Simulation summary

Formula & Space group & System & Theory & Remark & Result & lab value \\
\hline
Co$_{2}$Mn$_{6}$Ti$_{3}$Zr & No. 156 & (10$\bar{1}$0) face & DFT-r2SCAN & - & surface energy 1.94 J/m² & - \\
Fe3RhGe4 & R3 & - & DFT-r2SCAN & - & shear modulus 67 GPa; Young's modulus 171 GPa & - \\
InCr$_{2}$Ti & No. 99 & - & DFT-r2SCAN & - & largest atomic moment 3.03 μB; magnetisation 0.04 T; size of the spin polarisation at Fermi level 6 % & - \\
Ru$_{3}$Mn & No. 221 & - & DFT-r2SCAN & - & density 10.93 g/cm³; energy above competing phases 98 meV/atom; cohesive energy 5.49 eV/atom; states at Fermi level 1.04 per eV per atom & - \\
TaRuBa$_{2}$O$_{6}$ & No. 225 & - & DFT-r2SCAN & - & energy of formation -2.75 eV per atom & - \\
LaNbO & Pmmn & - & DFT-r2SCAN & - & density 7.81 g/cm³; energy above competing phases 90 meV/atom; cohesive energy 6.36 eV/atom; states at Fermi level 0.70 per eV per atom & - \\
Pd6FeTm & P4/mmm & double counting: fixed, bands: pbesol, kelvin: 600 & PBEsol+DMFT at 600 K with a fixed double counting, paramagnetic & 4f levels left out & paramagnet's gap by DMFT 0.0 eV & - \\
NbKSe$_{2}$ & No. 11 & (10$\bar{1}$) face & r²SCAN+rVV10 & - & surface energy 0.33 J/m² & - \\
CsInO2 & I-42d & - & DFT-r2SCAN & - & calculated band gap 2.48 eV & - \\
Mn3Fe9O16 & P-4m2 & - & r²SCAN+U & - & volume 11.1 Å³ per atom & - \\
LiFeAl3As4 & R3m & - & DFT-r2SCAN & - & shear modulus 33 GPa; Young's modulus 85 GPa & - \\
GaMo$_{3}$C$_{2}$ & No. 194 & without spin polarization & DFT-r2SCAN & - & energy of formation -0.10 eV per atom & - \\
CuBi$_{2}$Cs$_{3}$S$_{5}$ & No. 13 & - & r²SCANh & - & calculated least direct gap 1.69 eV; density 4.91 g/cm³; energy above competing phases 40 meV/atom & - \\
SnBiYO$_{6}$ & No. 163 & - & r²SCAN+rVV10 & - & energy of formation -2.12 eV per atom & - \\
Zr7B8N3 & P-3m1 & - & DFT-r2SCAN & - & energy of formation -1.34 eV per atom & - \\
MgLa$_{2}$SiO$_{6}$ & No. 148 & - & DFT-r2SCAN & - & volume 11.1 Å³ per atom & - \\
AgGeSiTe$_{4}$ & No. 14 & - & r²SCAN+rVV10 & - & energy of formation 0.00 eV per atom & - \\
SbB$_{2}$O$_{3}$F$_{3}$ & No. 2 & - & diffusion Monte Carlo on cohesion (with LDA's fixed nodes, against r²SCAN+rVV10) & - & correction by diffusion Monte Carlo to the cohesive energy -0.10 eV per atom & - \\
AuSbTe3 & P21/m & - & r²SCAN+rVV10 & - & states at Fermi level 0.56 per eV per atom & - \\
Ge2O(BO3)2 & Cm & - & r²SCAN, harmonic & - & lowest optical phonon at Γ (negative if imaginary) by r2SCAN 90 cm⁻¹; highest phonon at Γ without the LO shift by r2SCAN 1396 cm⁻¹; lowest phonon among the waves that double the cell (negative if imaginary) by r2SCAN 7 cm⁻¹; most imaginary phonon (negative, or 0 if there is none) by r2SCAN 0 cm⁻¹; top of the phonon spectrum by r2SCAN 1448 cm⁻¹; mean phonon frequency by r2SCAN 552 cm⁻¹ & - \\
Ti$_{2}$Rb$_{4}$NH$_{2}$OF$_{15}$ & No. 1 & - & DFT-r2SCAN & - & density 3.32 g/cm³; cohesive energy 4.37 eV/atom & - \\
MgBaTe$_{2}$ & No. 62 & - & DFT-HSE06 & - & calculated band gap 1.95 eV & - \\
FeLuC & No. 131 & - & DFT-PBEsol & - & density 9.67 g/cm³; energy above competing phases 18 meV/atom; states at Fermi level 1.06 per eV per atom & - \\
In2WN4 & R-3 & - & DFT-r2SCAN & - & calculated band gap 2.35 eV & - \\
ZnRhYSi & No. 63 & - & DFT-r2SCAN & - & volume 17.8 Å³ per atom & - \\
FeTe2 & P-3m1 & double counting: fixed, bands: r2scan, kelvin: 600 & r²SCAN+DMFT at 600 K with a fixed double counting, paramagnetic & - & paramagnet's gap by DMFT 0.0 eV; paramagnet's largest lasting local moment along one axis by DMFT 0.87 μB; largest instantaneous local moment along one axis by DMFT 1.81 μB & FeTe2 (marcasite, Pnnm): band gap = 0.92 eV (polycrystal, thermal gap, from data above 600 K) \\
FeRhO$_{6}$S & No. 11 & - & r²SCAN+U+rVV10 & - & calculated band gap 0.00 eV & - \\
AlFe$_{3}$K$_{4}$O$_{8}$ & No. 9 & - & r²SCAN+U & - & energy of formation -2.03 eV per atom & - \\
Be$_{2}$La$_{2}$GeSi & No. 187 & - & DFT-r2SCAN & - & shear modulus 69.8 GPa; Young's modulus 163 GPa & - \\
CoTa$_{3}$B$_{3}$ & No. 63 & (131) face & DFT-r2SCAN & - & surface energy 3.52 J/m² & - \\
hexagonal Be$_{3}$N$_{2}$ & - & - & r²SCAN+rVV10 & - & net moment 0.00 μB per atom & - \\
RuFeCaO$_{4}$ & No. 14 & - & r²SCAN+U & - & energy of formation -1.96 eV per atom & - \\